Simulation summary

Task: estimate the harmonic transition-state theory on RPBE//rev-vdW-DF2 result for CCHCH2CHCCH2CH2CHO* → CCHCH2CCCH2CH2CHO* + H* on Ru(0001).
Answer: log10 of the forward rate constant in s⁻¹ (200 °C) 13.0, log10 of the forward rate constant in s⁻¹ (300 °C) 13.1, log10 of the forward rate constant in s⁻¹ (400 °C) 13.1 and log10 of the backward rate constant in s⁻¹ (300 °C, per site at unit coverages) 6.2

Task: estimate the harmonic transition-state theory on RPBE//rev-vdW-DF2 result for the loss of one CH3CH(CH2)CH3 ligand from Al(CH3CH(CH2)CH3)2(Cp)* to give Al(CH3CH(CH2)CH3)(Cp)* and CH3CH(CH2)CH3* on the Al/Sc termination of Al3Sc(111) (remark: the reactant is unbound in this method, so this means little).
Answer: log10 of the forward rate constant in s⁻¹ (200 °C) 6.1, log10 of the forward rate constant in s⁻¹ (300 °C) 7.2 and log10 of the forward rate constant in s⁻¹ (400 °C) 8.0

Task: estimate the harmonic transition-state theory on RPBE//rev-vdW-DF2 result for the reaction SiI* + H* → HI* + Si* on Ru/Si-terminated CsCl-type RuSi(110).
Answer: log10 of the forward rate constant in s⁻¹ (200 °C, per site at unit coverages) -4.3, log10 of the forward rate constant in s⁻¹ (300 °C, per site at unit coverages) -1.3, log10 of the forward rate constant in s⁻¹ (400 °C, per site at unit coverages) 0.9 and log10 of the backward rate constant in s⁻¹ (300 °C, per site at unit coverages) 10.6

Q: What does harmonic transition-state theory on rev-vdW-DF2 give for MoNI2(ad) → MoNI(ad) + I(ad) on β-Mo2N(001) (Mo/N-terminated) (remark: this method missed its lab check on barriers; the saddle has no imaginary mode on a rigid slab)?
A: The log10 of the forward rate constant in s⁻¹ (200 °C) is 12.2, the log10 of the forward rate constant in s⁻¹ (300 °C) is 12.2, the log10 of the forward rate constant in s⁻¹ (400 °C) is 12.2 and the log10 of the backward rate constant in s⁻¹ (300 °C, per site at unit coverages) is 7.5.

Q: What does harmonic transition-state theory on RPBE//rev-vdW-DF2 give for POF3* → PF3* + O* on Rh(211)?
A: The log10 of the forward rate constant in s⁻¹ (200 °C) is 12.2, the log10 of the forward rate constant in s⁻¹ (300 °C) is 12.3, the log10 of the forward rate constant in s⁻¹ (400 °C) is 12.4, the log10 of the backward rate constant in s⁻¹ (300 °C, per site at unit coverages) is 4.1 and the log10 of the reaction probability per collision from the gas (300 °C) is -5.2.

Q: What does harmonic transition-state theory on rev-vdW-DF2 give for the reaction Ir(cod)* → Ir(cyclo[CCH2CH2CHCHCH2CH2CH])* + H* on Ir(111) (cod: 1,5-cyclooctadiene) (remark: this method missed its lab check on barriers)?
A: The log10 of the forward rate constant in s⁻¹ (200 °C) is 6.3, the log10 of the forward rate constant in s⁻¹ (300 °C) is 7.3, the log10 of the forward rate constant in s⁻¹ (400 °C) is 8.0 and the log10 of the backward rate constant in s⁻¹ (300 °C, per site at unit coverages) is 5.5.

Q: What does harmonic transition-state theory on r²SCAN+rVV10//rev-vdW-DF2 give for the surface step CuCl* + H* → Cu* + HCl* on a Cu(111) surface (remark: the same calculation in rev-vdW-DF2 missed its lab check on barriers; only an estimate, as no saddle converged)?
A: The log10 of the forward rate constant in s⁻¹ (200 °C, per site at unit coverages) is -1.8, the log10 of the forward rate constant in s⁻¹ (300 °C, per site at unit coverages) is 1.1, the log10 of the forward rate constant in s⁻¹ (400 °C, per site at unit coverages) is 3.2 and the log10 of the backward rate constant in s⁻¹ (300 °C, per site at unit coverages) is 12.8.

Q: What does harmonic transition-state theory on r²SCAN+rVV10//rev-vdW-DF2 give for the reaction cyclo[C(CC)CHCHCHCHCH]* + O* → cyclo[C(CC)CCHCHCHCH]* + OH* on Mo(111) (remark: the same calculation in rev-vdW-DF2 missed its lab check on barriers)?
A: The log10 of the forward rate constant in s⁻¹ (200 °C, per site at unit coverages) is 0.6, the log10 of the forward rate constant in s⁻¹ (300 °C, per site at unit coverages) is 2.7, the log10 of the forward rate constant in s⁻¹ (400 °C, per site at unit coverages) is 4.3 and the log10 of the backward rate constant in s⁻¹ (300 °C, per site at unit coverages) is 4.0.

Q: What does harmonic transition-state theory on r²SCAN+rVV10//rev-vdW-DF2 give for CHNH2* → CHNH* + H* on Ni(111) (remark: the same calculation in rev-vdW-DF2 missed its lab check on barriers)?
A: The log10 of the forward rate constant in s⁻¹ (200 °C) is 4.6, the log10 of the forward rate constant in s⁻¹ (300 °C) is 6.2, the log10 of the forward rate constant in s⁻¹ (400 °C) is 7.3 and the log10 of the backward rate constant in s⁻¹ (300 °C, per site at unit coverages) is 1.0.

Task: estimate the harmonic transition-state theory on r²SCAN+rVV10//rev-vdW-DF2 result for loss of chlorine to the surface, cyclo[CH(SiCl3)CHCHCHCH]* → cyclo[CH(SiCl2)CHCHCHCH]* + Cl*, on Ni-terminated δ-Ni2Si(100) (axes b < a < c) (remark: the same calculation in rev-vdW-DF2 missed its lab check on barriers; the barrier may be too low, as DFT didn't follow the whole path).
Answer: log10 of the forward rate constant in s⁻¹ (200 °C) -2.1, log10 of the forward rate constant in s⁻¹ (300 °C) 0.6, log10 of the forward rate constant in s⁻¹ (400 °C) 2.4, log10 of the backward rate constant in s⁻¹ (300 °C, per site at unit coverages) -10.7 and log10 of the reaction probability per collision from the gas (300 °C) 0.0

Task: estimate the harmonic transition-state theory on rev-vdW-DF2 result for the reaction of adsorbed NH2 with adsorbed O to form adsorbed NH and OH on silicon-terminated RhSi(011) (MnP-type structure with b < a < c) (remark: this method missed its lab check on barriers).
Answer: log10 of the forward rate constant in s⁻¹ (200 °C, per site at unit coverages) 10.9, log10 of the forward rate constant in s⁻¹ (300 °C, per site at unit coverages) 11.3, log10 of the forward rate constant in s⁻¹ (400 °C, per site at unit coverages) 11.5 and log10 of the backward rate constant in s⁻¹ (300 °C, per site at unit coverages) 13.1

Q: What does harmonic transition-state theory on r²SCAN+rVV10//rev-vdW-DF2 give for bromine transfer from adsorbed SiBr2Cl to the Si-terminated (10-11) surface of hexagonal MoSi2 to form adsorbed SiBrCl (remark: the same calculation in rev-vdW-DF2 missed its lab check on barriers; the surface itself rearranges)?
A: The log10 of the forward rate constant in s⁻¹ (200 °C) is 11.0, the log10 of the forward rate constant in s⁻¹ (300 °C) is 11.3, the log10 of the forward rate constant in s⁻¹ (400 °C) is 11.5 and the log10 of the backward rate constant in s⁻¹ (300 °C, per site at unit coverages) is 2.7.

Task: estimate the harmonic transition-state theory on optB88-vdW//rev-vdW-DF2 result for SiBr2Cl* → SiBrCl* + Br* on Si-terminated TiSi(210) (b < c < a) (remark: the same calculation in rev-vdW-DF2 missed its lab check on barriers).
Answer: log10 of the forward rate constant in s⁻¹ (200 °C) 12.0, log10 of the forward rate constant in s⁻¹ (300 °C) 12.1, log10 of the forward rate constant in s⁻¹ (400 °C) 12.2 and log10 of the backward rate constant in s⁻¹ (300 °C, per site at unit coverages) 10.4

Q: What does harmonic transition-state theory on rev-vdW-DF2 give for the decomposition of chemisorbed or physisorbed CH3CHNHCH3 to surface-bound CH3CNHCH3 and H on Ni/Si-terminated NiSi(111) (remark: this method missed its lab check on barriers; the barrier may be too low, as DFT didn't follow the whole path)?
A: The log10 of the forward rate constant in s⁻¹ (200 °C) is 3.2, the log10 of the forward rate constant in s⁻¹ (300 °C) is 5.2, the log10 of the forward rate constant in s⁻¹ (400 °C) is 6.5 and the log10 of the backward rate constant in s⁻¹ (300 °C, per site at unit coverages) is 3.4.

Task: estimate the harmonic transition-state theory on rev-vdW-DF2 result for the reaction Al(CH3CH(CH2)CH3)2Cl* → Al(CH3CH(CH2)CH3)2* + Cl* on Al/Ir-terminated IrAl(110) (remark: this method missed its lab check on barriers; an adsorbate has partly split; the saddle has no imaginary mode on a rigid slab; the saddle is mainly another motion than the bond's breaking).
Answer: log10 of the forward rate constant in s⁻¹ (200 °C) 10.5, log10 of the forward rate constant in s⁻¹ (300 °C) 10.8 and log10 of the forward rate constant in s⁻¹ (400 °C) 11.0

Q: What does harmonic transition-state theory on RPBE//rev-vdW-DF2 give for the reaction Pt(acac)* → Pt(CH3C(O)CHC(CH2)O)* + H* on Si-terminated PtSi(011) (axes b < a < c) (acac: acetylacetonate) (remark: the barrier may be too low, as DFT didn't follow the whole path)?
A: The log10 of the forward rate constant in s⁻¹ (200 °C) is 2.1, the log10 of the forward rate constant in s⁻¹ (300 °C) is 3.9, the log10 of the forward rate constant in s⁻¹ (400 °C) is 5.2 and the log10 of the backward rate constant in s⁻¹ (300 °C, per site at unit coverages) is 2.3.

Task: estimate the harmonic transition-state theory on optB88-vdW//rev-vdW-DF2 result for the Ni(PF3)3* fragmentation step giving Ni(PF3)2* + PF3* on a NiAl(110) slab with an Al/Ni mixed termination (remark: the same calculation in rev-vdW-DF2 missed its lab check on barriers; an earlier saddle may be higher).
Answer: log10 of the forward rate constant in s⁻¹ (200 °C) 10.3, log10 of the forward rate constant in s⁻¹ (300 °C) 10.7, log10 of the forward rate constant in s⁻¹ (400 °C) 11.0 and log10 of the backward rate constant in s⁻¹ (300 °C, per site at unit coverages) 8.0

Task: estimate the harmonic transition-state theory on optB88-vdW//rev-vdW-DF2 result for the reaction Ni(CH2CHCH)(Cp)* → Ni(Cp)* + CH2CHCH* on Si-terminated NiSi2(111) (remark: the same calculation in rev-vdW-DF2 missed its lab check on barriers; DFT didn't follow the whole path).
Answer: log10 of the forward rate constant in s⁻¹ (200 °C) 10.8, log10 of the forward rate constant in s⁻¹ (300 °C) 11.2, log10 of the forward rate constant in s⁻¹ (400 °C) 11.5 and log10 of the backward rate constant in s⁻¹ (300 °C, per site at unit coverages) 6.0

Task: estimate the harmonic transition-state theory on RPBE//rev-vdW-DF2 result for the decomposition of surface-bound CHCHCHCHC to surface-bound CHCHCHC and CH on silicon-terminated C54-TiSi2(111) (remark: the surface itself rearranges).
Answer: log10 of the forward rate constant in s⁻¹ (200 °C) -5.3, log10 of the forward rate constant in s⁻¹ (300 °C) -2.2, log10 of the forward rate constant in s⁻¹ (400 °C) 0.0 and log10 of the backward rate constant in s⁻¹ (300 °C, per site at unit coverages) 3.5

Q: What does harmonic transition-state theory on optB88-vdW//rev-vdW-DF2 give for the reaction Al(CH3)(Cp)* → Al(Cp)* + CH3* on Al-terminated γ-TiAl(110) (remark: the same calculation in rev-vdW-DF2 missed its lab check on barriers)?
A: The log10 of the forward rate constant in s⁻¹ (200 °C) is 12.2, the log10 of the forward rate constant in s⁻¹ (300 °C) is 12.2, the log10 of the forward rate constant in s⁻¹ (400 °C) is 12.3 and the log10 of the backward rate constant in s⁻¹ (300 °C, per site at unit coverages) is 11.2.

Task: estimate the harmonic transition-state theory on r²SCAN+rVV10//rev-vdW-DF2 result for the CH3NH* → CH3* + NH* step on the Si-terminated IrSi(011) surface, indexed with b < a < c (remark: the same calculation in rev-vdW-DF2 missed its lab check on barriers).
Answer: log10 of the forward rate constant in s⁻¹ (200 °C) -16.7, log10 of the forward rate constant in s⁻¹ (300 °C) -11.5, log10 of the forward rate constant in s⁻¹ (400 °C) -7.8 and log10 of the backward rate constant in s⁻¹ (300 °C, per site at unit coverages) -10.2

Q: What does harmonic transition-state theory on RPBE//rev-vdW-DF2 give for the elementary step Al(C2H5)3* + TaF5* → Al(C2H5)3F* + TaF4* on Al-terminated Al3Ta(110) (remark: only an estimate, as no saddle converged; further bonds break past the saddle)?
A: The log10 of the forward rate constant in s⁻¹ (200 °C, per site at unit coverages) is 11.3, the log10 of the forward rate constant in s⁻¹ (300 °C, per site at unit coverages) is 11.6, the log10 of the forward rate constant in s⁻¹ (400 °C, per site at unit coverages) is 11.9 and the log10 of the backward rate constant in s⁻¹ (300 °C, per site at unit coverages) is 3.4.